Compound, Space group, System, Theory, Result, expt.
Cd₄SeTe₃, "Cm, #8", -, PBE, volume per atom 34.6 Å³ per atom, -
cubic Laves phase ZrMn₂, -, -, PET-OMat-S (machine-learned potential), volume per atom 14.5 Å³ per atom, -
Hf₃Se₅Te, -, "2D sheet, uniaxial strain ε_xx = +1.6%, x ∥ shortest lattice vector", PET-OMAD-S (machine-learned potential), "strain energy per atom 1.746 meV/atom; σ_2D (uniaxial, tensile positive) 0.875 N/m", -
Bi3Cr2MnO9, Cmc21, -, PBE+U, unit cell dimension a 11.28 Å; b 6.254 Å; c lattice constant 12.10 Å, -
Nb3Ta3PtAl, R3, +1.5% biaxial strain in the (0001) plane, PET-OMAD-S (machine-learned potential), volume per atom 17.2 Å³ per atom, -
MgZn₄O₅, "P3m1, #156", under biaxial strain of +1% in the (0001) plane, PBE, calculated band gap 0.97 eV, "Zn0.8Mg0.2O (alloy, wurtzite, P63mc): optical gap = 3.75 eV (film, 300 K, nominal composition, Mg fraction 0.1725 by EDX, Tauc plot of absorption)"
SiGe, "C2/c, #15", P = 1.5 GPa, r2SCAN, volume per atom 21.0 Å³ per atom, -
Na₂PdGeO₄, "P-3m1, #164", -, PBEsol, density of states within about 0.2 eV of the Fermi energy 0.552 states/eV per atom, -